Computed values

trigonal WSeTe (P3̄m1, no. 164), nanosheet, 1L
functional: r²SCAN
remark: doubtful
ionization potential: 5.48 eV

CuPt-ordered In₀.₅Ga₀.₅Sb (112̄0) surface (R3m, no. 160), slab thickness = 6.7 Å
functional: PBE+D4
ionization potential: 4.51 eV

rhombohedral ErTlSeTe (112̄0) surface (R3m, no. 160), slab thickness = 4.3 Å
functional: PBE
ionization potential: 5.31 eV

zinc-blende BP (F-43m), (110) surface, 9.6 Å film
functional: PBE
ionization potential: 5.58 eV